transition-state theory on optB88-vdW//r2SCAN+rVV10 run on amorphous Al2O3 surface with an OH density of 7.2 nm⁻², reaction C5H7O2* + H* → Hacac at a full inhibitor layer of acetylacetone (enol) (bound by Hacac + OH* → C5H7O2* + H2O; 3.6 per nm²), surface cell area 1.11 nm² (remark: r2SCAN+rVV10 missed its lab check on layers' densities and losses; one patch of a glass that a learned potential made; the slab has a lower form) finished: Arrhenius activation energy of the forward reaction (250 °C) = 1.09 eV, log10 of the rate constant of the forward reaction in s⁻¹ (250 °C) = 2.8, log10 of the reverse rate constant in s⁻¹ (250 °C) = 7.5, log10 of the rate constant of desorption of the gaseous product in s⁻¹ (250 °C) = 12.3
transition-state theory on rev-vdW-DF2//r2SCAN+rVV10 run on amorphous SiO2 with 4.1 OH per nm², reaction C4H10O3P* + H* → BuPO3H2 at a full inhibitor layer of butylphosphonic acid (bound by BuPO3H2 + OH* → PC4H10O3* + H2O; 3.4 per nm²), 1.45 nm² cell (remark: r2SCAN+rVV10 missed its lab check on layers' densities and losses; one patch of a glass that a learned potential made; the slab has a lower form) finished: Arrhenius activation energy of the forward reaction (250 °C) = 2.07 eV, log10 of the rate constant of the forward reaction in s⁻¹ (250 °C) = -6.2
transition-state theory on ωB97M-V//r2SCAN+rVV10 run on amorphous Si3N4 with surface densities of 4.3 NH2 and 4.3 NH per nm², reaction C2H2N3* + H* → triazole at a full inhibitor layer of 1,2,4-triazole (bound by triazole + NH2* → C2H2N3* + NH3; 3.4 per nm²), surface cell area 1.16 nm² (remark: r2SCAN+rVV10 missed its lab check on layers' densities and losses; a higher saddle may lie on the way; its edge-sharing tetrahedra may be unusually reactive; one patch of a glass that a learned potential made; the slab has a lower form) finished: Arrhenius activation energy of the forward reaction (250 °C) = 1.74 eV, log10 of the rate constant of the forward reaction in s⁻¹ (250 °C) = -4.2, log10 of the reverse rate constant in s⁻¹ (250 °C) = 12.8
transition-state theory on optB88-vdW//r2SCAN+rVV10 run on bare Mo(110) surface, reaction C4H10N* → C4H9N + H* at a full inhibitor layer of butylamine (bound by BuNH2 → C4H10N* + ½ H2; 5.9 per nm²), surface cell area 1.54 nm² (remark: r2SCAN+rVV10 missed its lab check on layers' densities and losses; a lower path may exist) finished: Arrhenius activation energy of the forward reaction (250 °C) = 0.87 eV, log10 of the rate constant of the forward reaction in s⁻¹ (250 °C) = 4.9, log10 of the reverse rate constant in s⁻¹ (250 °C) = 3.1
transition-state theory on rev-vdW-DF2//r2SCAN+rVV10 run on bare W(110) surface, reaction CHO2* → H* + CO2 at a full inhibitor layer of HCOOH (bound by HCOOH → CHO2* + ½ H2; 7.4 per nm²), surface cell area 1.48 nm² (remark: r2SCAN+rVV10 missed its lab check on layers' densities and losses; a higher saddle may lie on the way) finished: Arrhenius activation energy of the forward reaction (250 °C) = 1.39 eV, log10 of the rate constant of the forward reaction in s⁻¹ (250 °C) = 0.4, log10 of the reverse rate constant in s⁻¹ (250 °C) = 3.8
transition-state theory on HSE06-D3(BJ)//r2SCAN+rVV10 run on amorphous HfO2 surface with an OH density of 6.7 nm⁻², reaction C5HF6O2* + H* → Hhfac at a full inhibitor layer of hexafluoroacetylacetone (enol) (bound by Hhfac + OH* → C5HO2F6* + H2O; 2.5 per nm²), surface cell area 1.19 nm² (remark: r2SCAN+rVV10 missed its lab check on layers' densities and losses; one patch of a glass that a learned potential made) finished: Arrhenius activation energy of the forward reaction (250 °C) = 1.70 eV, log10 of the rate constant of the forward reaction in s⁻¹ (250 °C) = -3.0, log10 of the reverse rate constant in s⁻¹ (250 °C) = 12.8
transition-state theory on optB88-vdW//r2SCAN+rVV10 run on bare Cu(111) surface, reaction C3H7Cl2Si* → C3H7* + Cl2Si* at a full inhibitor layer of trichloro(propyl)silane (bound by Si(nPr)Cl3 → SiC3H7Cl2* + Cl*; 2.0 per nm²), surface cell area 1.48 nm² (remark: r2SCAN+rVV10 missed its lab check on layers' densities and losses; an unconfirmed saddle; with estimated vibrations) finished: Arrhenius activation energy of the forward reaction (250 °C) = 1.58 eV, log10 of the rate constant of the forward reaction in s⁻¹ (250 °C) = -1.7, log10 of the forward rate per site in s⁻¹, ignoring the reverse reaction (250 °C) = -1.7
transition-state theory on rev-vdW-DF2//r2SCAN+rVV10 run on amorphous TiO2 surface with an OH density of 4.1 nm⁻², reaction C4H12NOSi* + H* → C4H13NOSi at a full inhibitor layer of bis(dimethylamino)dimethylsilane (bound by SiMe2(NMe2)2 + H* → SiC4H12N* + C2H7N; 2.0 per nm²), surface cell area 1.46 nm² (remark: r2SCAN+rVV10 missed its lab check on layers' densities and losses; a higher saddle may lie on the way; one patch of a glass that a learned potential made) finished: Arrhenius activation energy of the forward reaction (250 °C) = 0.74 eV, log10 of the rate constant of the forward reaction in s⁻¹ (250 °C) = 4.9, log10 of the reverse rate constant in s⁻¹ (250 °C) = 6.2
transition-state theory on optB88-vdW//r2SCAN+rVV10 run on bare Ru(0001) surface, reaction CHO2* → H* + CO2 at a full inhibitor layer of HCOOH (bound by HCOOH → CHO2* + ½ H2; 7.6 per nm²), surface cell area 1.57 nm² (remark: r2SCAN+rVV10 missed its lab check on layers' densities and losses; a higher saddle may lie on the way) finished: Arrhenius activation energy of the forward reaction (250 °C) = 0.96 eV, log10 of the rate constant of the forward reaction in s⁻¹ (250 °C) = 3.9, log10 of the reverse rate constant in s⁻¹ (250 °C) = 12.6
transition-state theory on optB88-vdW//r2SCAN+rVV10 run on amorphous MoO3 with 4.1 OH per nm² (a model of molybdenum's native oxide), reaction C2H5O* → C2H4O + H* at a full inhibitor layer of ethanol (bound by EtOH + OH* → C2H5O* + H2O; 3.4 per nm²), 1.46 nm² cell (remark: r2SCAN+rVV10 missed its lab check on layers' densities and losses; an upper limit; from a constrained structure, not a true saddle; one patch of a glass that a learned potential made; with estimated vibrations) finished: Arrhenius activation energy of the forward reaction (250 °C) = 1.09 eV, log10 of the rate constant of the forward reaction in s⁻¹ (250 °C) = 3.0
transition-state theory on r2SCAN+rVV10 run on amorphous Ta2O5 with 4.7 OH per nm², reaction C5H13O3Si* + H* → C5H14O3Si at a full inhibitor layer of trimethoxy(propyl)silane (bound by Si(nPr)(OMe)3 + H* → SiC5H13O2* + CH4O; 1.6 per nm²), 1.27 nm² cell (remark: this method missed its lab check on layers' densities and losses; a higher saddle may lie on the way; one patch of a glass that a learned potential made; other bonds change too; the slab has a lower form) finished: Arrhenius activation energy of the forward reaction (250 °C) = 1.36 eV, log10 of the prefactor of the forward reaction in s⁻¹ (250 °C) = 12.2, log10 of the rate constant of the forward reaction in s⁻¹ (250 °C) = -0.9, log10 of the reverse rate constant in s⁻¹ (250 °C) = 4.4
transition-state theory on optB88-vdW//r2SCAN+rVV10 run on W native oxide, modeled as a-WO3 with 4.1 OH/nm², reaction C4H9S* → C4H8 + S* + H* at a full inhibitor layer of butanethiol (bound by BuSH + OH* → C4H9S* + H2O; 4.1 per nm²), surface cell area 1.46 nm² (remark: r2SCAN+rVV10 missed its lab check on layers' densities and losses; one patch of a glass that a learned potential made) finished: Arrhenius activation energy of the forward reaction (250 °C) = 1.57 eV, log10 of the rate constant of the forward reaction in s⁻¹ (250 °C) = -2.4, log10 of the reverse rate constant in s⁻¹ (250 °C) = 4.3, Arrhenius activation energy of desorption of the gaseous product (250 °C) = 0.56 eV, log10 of the rate constant of desorption of the gaseous product in s⁻¹ (250 °C) = 11.3
transition-state theory on rev-vdW-DF2//r2SCAN+rVV10 run on bare Co(0001) surface, reaction C4H9S* → C4H8 + SH* at a full inhibitor layer of butanethiol (bound by BuSH → C4H9S* + ½ H2; 6.1 per nm²), surface cell area 1.47 nm² (remark: r2SCAN+rVV10 missed its lab check on layers' densities and losses; a higher saddle may lie on the way; with estimated vibrations) finished: Arrhenius activation energy of the forward reaction (250 °C) = 2.02 eV, log10 of the rate constant of the forward reaction in s⁻¹ (250 °C) = -6.3, log10 of the reverse rate constant in s⁻¹ (250 °C) = 2.0
transition-state theory on optB88-vdW//r2SCAN+rVV10 run on bare C54-phase TiSi2(001), reaction C4H10O3P* → C4H10O2P* + O* at a full inhibitor layer of butylphosphonic acid (bound by BuPO3H2 → PC4H10O3* + H*; 3.8 per nm²), surface cell area 1.57 nm² (remark: r2SCAN+rVV10 missed its lab check on layers' densities and losses; a higher saddle may lie on the way; the slab has a lower form) finished: Arrhenius activation energy of the forward reaction (250 °C) = 1.57 eV, log10 of the rate constant of the forward reaction in s⁻¹ (250 °C) = -1.8, log10 of the forward rate per site in s⁻¹, ignoring the reverse reaction (250 °C) = -1.8